Computed values

intermetallic CrMnNi₂ (space group I4̄m2) / r2SCAN / interband ε2 at 0.5 eV 36 / interband ε2 at 0.75 eV 37 / interband ε2 at 1 eV 33 / interband ε2 at 1.25 eV 28 / interband ε2 at 1.5 eV 27 / interband ε2 at 2 eV 32
intermetallic Sr₂IrIn₃ (space group P6₃/mmc) / r2SCAN / interband ε2 at 0.5 eV 44 / interband ε2 at 0.75 eV 26 / interband ε2 at 1 eV 27 / interband ε2 at 1.25 eV 21 / interband ε2 at 1.5 eV 19 / interband ε2 at 2 eV 21
Zr₂TiPd₄P₄ (zirconium titanium palladium phosphide) (space group Pm) / r2SCAN / interband ε2 at 0.5 eV 22 / interband ε2 at 0.75 eV 28 / interband ε2 at 1 eV 30 / interband ε2 at 1.25 eV 26 / interband ε2 at 1.5 eV 26 / interband ε2 at 2 eV 23
Y₂MgTe₃ (yttrium magnesium telluride) (space group R3̄c) / r²SCAN+rVV10 / interband ε2 at 3 eV 4.8 / interband ε2 at 5 eV 9.5
BaSrMgSn (space group F-43m) / r2SCAN / interband ε2 at 0.5 eV 48 / interband ε2 at 0.75 eV 22 / interband ε2 at 1 eV 16 / interband ε2 at 1.25 eV 24 / interband ε2 at 1.5 eV 18 / interband ε2 at 2 eV 20
TiTa5 (space group P21/m) / r2SCAN / interband ε2 at 0.5 eV 137 / interband ε2 at 0.75 eV 38 / interband ε2 at 1 eV 19 / interband ε2 at 1.25 eV 13 / interband ε2 at 1.5 eV 9.5 / interband ε2 at 2 eV 6.4
Sc₄Te₄Se (space group C2/m) / r²SCAN+rVV10 / interband ε2 at 3 eV 7.1 / interband ε2 at 5 eV 7.1
CaAl2Ge2 (space group P63/mmc) / r2SCAN / interband ε2 at 0.5 eV 0.27 / interband ε2 at 0.75 eV 0.54 / interband ε2 at 1 eV 0.92 / interband ε2 at 1.25 eV 2.0 / interband ε2 at 1.5 eV 7.0 / interband ε2 at 2 eV 7.7
PtB (space group P-3m1) / r2SCAN / interband ε2 at 3 eV 14 / interband ε2 at 5 eV 9.2
intermetallic CaLaNi (space group Cmcm) / r2SCAN / interband ε2 at 3 eV 8.4 / interband ε2 at 5 eV 3.8
Mn5Co4Ru (space group P4/mmm) / r2SCAN / interband ε2 at 0.5 eV 81 / interband ε2 at 0.75 eV 49 / interband ε2 at 1 eV 33 / interband ε2 at 1.25 eV 22 / interband ε2 at 1.5 eV 18 / interband ε2 at 2 eV 18
intermetallic Ca₂Ir₂Zn₃ (space group C2/m) / r2SCAN / interband ε2 at 3 eV 8.2 / interband ε2 at 5 eV 5.1
Ca2MgIn3 (space group Fmmm) / r2SCAN / interband ε2 at 0.5 eV 102 / interband ε2 at 0.75 eV 36 / interband ε2 at 1 eV 16 / interband ε2 at 1.25 eV 22 / interband ε2 at 1.5 eV 27 / interband ε2 at 2 eV 21
LaPd₂Ge₂ (lanthanum palladium germanide) (space group P4/nmm) / r2SCAN / interband ε2 at 3 eV 6.6 / interband ε2 at 5 eV 7.8
TaWTe4 (space group Pmn21) / r²SCAN+rVV10 / interband ε2 at 0.5 eV 17 / interband ε2 at 0.75 eV 19 / interband ε2 at 1 eV 19 / interband ε2 at 1.25 eV 13 / interband ε2 at 1.5 eV 8.8 / interband ε2 at 2 eV 9.9
Ce₃UO₈ (cerium uranium oxide) (space group R3̄m) / r²SCAN+U / interband ε2 at 0.5 eV 1.2 / interband ε2 at 0.75 eV 0.89 / interband ε2 at 1 eV 0.39 / interband ε2 at 1.25 eV 0.48 / interband ε2 at 1.5 eV 0.39 / interband ε2 at 2 eV 0.24